- IrNi4Ag (space group #156): HSE06 hybrid DFT volume 13.1 Å³/atom
- LaCdIn2Al4 (space group #123), -1.5% uniaxial strain along [110]: mBEEF volume 22.9 Å³/atom
- Co3Pt4Cu5 (space group #156), -0.75% uniaxial strain along [11-20]: PET-OMat-S (machine-learned potential) energy relative to the unstrained cell 0.588 meV/atom, uniaxial stress, positive in tension -1.909 GPa
- TaNbSSe3 (space group #164), at 8 GPa: r2SCAN+D3(BJ) bulk modulus 100 GPa
- VZnCd2Ga3 (space group C2/m): SevenNet-l3i5 (machine-learned potential) volume 18.2 Å³/atom
- HfZrTi2S4Se4 (space group C2/m), at 4 GPa: HISS calculated band gap 0.48 eV
- Cd3HgS4 (space group #38), -1.5% biaxial strain in the (010) plane: DFT (PBEsol) onset of strong absorption (10 per μm) 2.348 eV, reflectance at 589 nm 22.32 %, refractive index at 589 nm 2.737, extinction coefficient at 589 nm 0.358, refractive index at 193 nm 2.341, extinction coefficient at 193 nm 1.547
- HfPdNiAl (space group F-43m): SevenNet-0 (machine-learned potential) energy relative to the P-3m1 structure 19.05 meV/atom
- FeBi2F8 (space group #12), +0.5% biaxial strain in the (001) plane: DFT (PBEsol) largest spin moment on one atom 3.429 μB, energy relative to the unstrained cell 0.236 meV/atom, mean in-plane stress, positive in tension 0.500 GPa
- SrMgLi2Ga2 (space group #164): HSE06 hybrid DFT (remark: doubtful: it includes the strain energy of another functional's geometry) formation energy -0.26 eV/atom
- TaSe2 (space group Fmm2): HSEsol+SOC calculated band gap 0.00 eV; vs observed: TaSe2 (phase not stated): band gap 0 eV (a metal, no gap)
- LiSr2AuO4 (space group P4/mmm): DFT (PBEsol) shear modulus (Hill average) 50.31 GPa, Young's modulus (Hill average) 128.7 GPa, elastic constant C11 243.1 GPa, elastic constant C12 56.87 GPa, elastic constant C13 32.75 GPa